Calculated properties

InTaO4 (P21/c) was studied in GGA-PBEsol, where its total (electronic + ionic) dielectric constant equals 22.

Within GGA-PBEsol, potassium calcium indium iodide (KCa₂InI₆) (R3) is found to have a total (electronic + ionic) dielectric constant of 9.

calcium magnesium phosphide (CaMg₅P₄) (P3̄m1) (+1.6% isotropic strain within the (0001) plane) was studied in GGA-PBEsol, where its total (electronic + ionic) dielectric constant equals 19.

InAlGaB₂N₅ (Cm) (-0.8% isotropic strain within the (001) plane) was studied in GGA-PBEsol, where its total (electronic + ionic) dielectric constant equals 13.

ScLaNa₂SeS₃ (Pm) was studied in r²SCAN, where its total (electronic + ionic) dielectric constant equals 17.

Within r²SCAN, Rb₃CsH₄Se₄ (P1) is found to have a total (electronic + ionic) dielectric constant of 6.

Within GGA-PBEsol, beryllium cadmium sulfide (BeCd₄S₅) (I4̄) is found to have a total (electronic + ionic) dielectric constant of 10.

Within r²SCAN, Zn₃CdSeTe₃ (Amm2) (+1% isotropic strain within the (010) plane) (remark: doubtful) is found to have a total (electronic + ionic) dielectric constant of 11.

Within GGA-PBEsol, barium zirconium titanium oxide (Ba₂ZrTiO₆) (Fm3̄m) (+1.5% uniaxial deformation along [111], cell otherwise fixed) is found to have a total (electronic + ionic) dielectric constant of 188.

KIrS2 (R3m) was studied in GGA-PBEsol (remark: doubtful), where its total (electronic + ionic) dielectric constant equals 11.

Within r²SCAN, HgK₂SiS₂Se₂ (C2) is found to have a total (electronic + ionic) dielectric constant of 13.

Within r²SCAN, Zn₂Si₂P₃Sb (C2) (remark: doubtful) is found to have a total (electronic + ionic) dielectric constant of 12.